compound  case  method  remark  result
a-SiO2, surface OH number density = 4.1 per nm²  etch step (*O)3Si(OH) + H2O(g) → (*O)2Si(OH)2 + *OH (H2O breaking the Si-O back bond), starting geometry around one Si atom: Si-O bonds of 1.60, 1.63, 1.64 and 1.64 Å, in a cell of 1.45 nm²  HSE06-D3(BJ)//r2SCAN+rVV10  not checked against measurements; one patch of a glass that a learned potential made; one site of one small amorphous model; the surface is metastable, as it has a lower form  adsorption energy before reaction (negative if bound) -0.59 eV; reaction energy (from the separated reactants to the product) -0.84 eV; reaction energy (from the separated reactants to the product, at the best site found) -1.13 eV
gas-phase reaction Hf(SiH3)(NMe2)3 → Hf(NMe2)3 + SiH3  -  ωB97M-V//PBE0-D3(BJ)  not checked against measurements  bond dissociation enthalpy at 298 K 307.1 kJ/mol; Gibbs energy of reaction at 298 K and 1 bar 258 kJ/mol; Gibbs energy of reaction at 500 K and 1 bar 224 kJ/mol; Gibbs energy of reaction at 700 K and 1 bar 190 kJ/mol
thermal ALD of Ir on Ir(111) from IrCp(CO)2, then O3, then H2  doses: 10 Pa for 2 s then 100 Pa for 10 s then 100 Pa for 10 s, with 5 s purges  a mean-field microkinetic model on RPBE//rev-vdW-DF2 (worse than guessing on published processes)  this model missed its lab check; the precursor already loosens a ligand as it lands; the model has no sink for the precursor's carbon, so any that stays limits growth; etching; that may be false, as this functional puts deposition too far uphill; etching may be this functional's error  net Ir growth per cycle (400 °C) -4.9e+06 atoms/nm²
cleavage of oxygen from surface-bound HCHO, with CH2 and O both staying adsorbed, on NiSi2(111) terminated by silicon  -  RPBE//rev-vdW-DF2  not checked against measurements  reaction energy (each species adsorbed separately) 0.09 eV
amorphous HfSiO4 network  reaction Si-O + H2 → Si-H + H-O of one molecule with one Si-O bond, one representative site, d(Si–O) = 1.62 Å, ∠Si–O–Si = 133°, attacked Si bound to 4 O, leaving O to 2 Si  r2SCAN+rVV10  a learned potential made the glass  zero-point correction to the energy of the molecule beside the bond before it reacts (relative to the free gas and the empty glass) 0.07 eV; zero-point correction to the transition-state energy (relative to the free gas and the empty glass) 0.13 eV
anatase TiO2/ZrO2 (001) superlattice  bilayer period of 1 + 1 cation planes, mechanically free, symmetry C2  r2SCAN+rVV10  not checked against measurements  share of O in the valence band edge 0.97; share of Ti in the conduction band edge 0.90; share of O in the conduction band edge 0.06
bare Cu2O(111) surface  ordered monolayer of the thiol C11H24S (R-SH → RS* + H*, R = undecyl, H* on a surface anion)  BEEF-vdW on rev-vdW-DF2 geometries  not checked against measurements; a non-stoichiometric surface may be more stable; a small difference, which magnifies errors; at one density or more, the molecules pull a cation off the surface, and may etch it; at one density or more, includes a rearrangement of the surface  reaction energy per added molecule (on going from 3.23 to 4.84 per nm², negative if favourable) -1.7 eV
polar orthorhombic (Pca21) HfO2 with Sc on 12.5% of the cation sites and compensating vacancies on 3.12% of the O sites  zero stress, single Hf28Sc4O62 SQS, homogeneous polarization switching via Pbcm, O ions crossing the cation planes  LDA  the same calculation in r2SCAN+rVV10 missed its lab check; real films switch at far lower fields  intrinsic coercive field from the path's steepest slope (forward) 18.2 MV/cm; intrinsic coercive field from the path's steepest slope (backward) 18.2 MV/cm